Calculated properties

Calculations on a surface Mo atom (bonded to 10 Mo, and to W and Cl of the adsorbate; level with the adsorbate-free surface's top heavy atom; one of 2 alike) beside the adsorbed product of the step WCl5 → WCl4* + Cl* on bare Mo(110) (coverage 0.89 per nm²) with r²SCAN ΔSCF on r²SCAN+rVV10 geometries (remark: its lab check passed, but had no case like this; the product may have lower forms) yield a core-level Mo 3d5/2 binding energy (from the Fermi level, calibrated to one measured line) of 227.67 eV, a core-level Mo 3d5/2 binding-energy shift (relative to the substrate's own line) of -0.23 eV, an initial-state part of the Mo 3d5/2 shift (relative to the substrate's own line) of -0.25 eV and a final-state (screening) part of the Mo 3d5/2 shift (relative to the substrate's own line) of 0.02 eV.
With rev-vdW-DF2, we obtain for the reaction Rh(CH2CHCHCH2)(Cp)* → Rh(Cp)* + CH2CHCHCH2* on Rh(211) (remark: this method puts whole depositions too far uphill) a reaction energy (each species adsorbed separately) of -1.41 eV.
With ωB97M-V//ωB97X-D3(BJ), we obtain for gaseous InMe3(OMe2) (name: (dimethyl ether)trimethylindium) (remark: not checked against measurements) a vertical ionization energy of 8.55 eV and an adiabatic ionization energy of 7.46 eV.
With rev-vdW-DF2, we obtain for CH2CHCH2 on Ir(111) with 3.7 preadsorbed CH3C per nm² (cell cross-section 1.61 nm^2) (remark: this method missed its lab check on clean surfaces; the clean surface's cell may differ in width) a change in adsorption energy from the clean surface (positive if weaker) of 0.35 eV.
With r²SCAN+rVV10, we obtain for the reaction Al-O + H2O → Al-OH + H-O of one molecule with one Al-O bond in amorphous Zr2Al2O7 (at one 1.81 Å bond picked for a low transition state, with the attacked Al bonded to 5 O, and the leaving O to 1 Al and 2 Zr at angles of 101° and 125° to the bond, in the product) (remark: a learned potential made the glass; other bonds change too; the attacked bond doesn't fully break) a Bader charge of the attacked Al of 2.52 e, a Bader charge of the leaving O of -1.41 e, a Bader charge of the molecule's O of -1.47 e and a Bader charge of the transferred H of 0.66 e.
With HSE06 ΔSCF on r²SCAN geometries, we obtain for an O atom (neighbours In at 2.08 Å (which has 5 O), In at 2.16 Å (6 O), In at 2.17 Å (6 O), In at 2.50 Å (6 O)) in non-crystalline In–Ga–Zn oxide with [In]:[Ga]:[Zn] = 4:1:1 (defect-free, melt-quenched sample 2) (remark: not checked against measurements; a learned potential made the glass) a core-level O 1s binding-energy shift (relative to its element's mean in the defect-free film) of -0.32 eV.
With HSE06 on r²SCAN geometries, we obtain for an O atom (neighbours Ga at 1.88 Å (which has 4 O), Ga at 1.92 Å (4 O), Ga at 1.98 Å (4 O); 1.92 Å from the defect) at an O vacancy (charge +2; the missing O was bonded to 2 Ga and 2 Zn; nearest metals Ga at 1.8 Å, Ga at 2.4 Å, Zn at 2.5 Å, Zn at 2.8 Å and Zn at 2.8 Å) in amorphous Ga-Zn-O with Ga:Zn = 1:1 (remark: such values missed their lab check; a learned potential made the glass; includes a lasting rearrangement of the glass) a quadrupole coupling C_Q of ¹⁷O of 6.41 MHz and a field-gradient asymmetry η of 0.27.
With HSE06 ΔSCF on r²SCAN+rVV10 geometries, we obtain for a C atom (bonded to 2 H, N and C; one of 4 alike) of intact adsorbed Hf(NEtMe)4 on dried amorphous SiO2, with strained, exposed Si and 1.4 free OH per nm² (coverage 0.69 per nm²) (remark: not checked against measurements; one small patch, and a learned potential made the glass; the surface is metastable, as it has a lower form; at best metastable, as a reacted form is lower) a core-level C 1s binding-energy shift (relative to C bonded to 2 H, N and C in gaseous Hf(NEtMe)4) of 0.18 eV.
Calculations on an O atom (bonded to 3 In and 1 Zn; 2.76 Å from the defect) at interstitial H (charge -1; as H on metal; nearest metals Zn at 1.6 Å, In at 1.9 Å, Zn at 2.9 Å, In at 3.1 Å and Ga at 3.2 Å) in InGaZnO4 quenched into the amorphous state at 270 K ps⁻¹ with LAK on r²SCAN geometries (remark: such values missed their lab check; a learned potential made the glass; usually not the lowest form at this charge) yield a quadrupole coupling C_Q of ¹⁷O of 1.06 MHz.
Calculations on an isolated pair of neutral Na and Br atoms (lowest electronic state found, head-on collision, by centre-of-mass energy) with scalar-relativistic MP2 (remark: not checked against measurements) yield a distance of closest approach (at 1000 eV) of 0.460 Å and a distance of closest approach (at 3000 eV) of 0.3026 Å.
Calculations on a single gas-phase pair of neutral K and Hf atoms (lowest unrestricted SCF solution located) with scalar-relativistic LDA (remark: unlike r2SCAN's) yield a net number of unpaired spins (0.4 Å apart) of 1, a net number of unpaired spins (0.6 Å apart) of 1 and a net number of unpaired spins (0.7 Å apart) of 1.
Calculations on a Ti atom (bonded to 2 O at 2.02 to 2.54 Å, 1 C at 2.14 Å and 3 Al at 2.76 to 3.12 Å; in the electrode's outer plane) in a stack of Ti3AlC(001)/a-HfO2/Ti3AlC(001) MIM structure with PBEsol ΔSCF on r²SCAN geometries (remark: atoms' shifts narrowly missed their lab check; one small model of the interface; the stack's own moments are left out) yield a core-level Ti 2p3/2 binding energy (from the Fermi level, calibrated to one measured line) of 455.24 eV, a core-level Ti 2p binding-energy shift (relative to the mean line inside the electrode) of 0.62 eV, an initial-state part of the Ti 2p shift (relative to the mean line inside the electrode) of 0.86 eV and a final-state (screening) part of the Ti 2p shift (relative to the mean line inside the electrode) of -0.24 eV.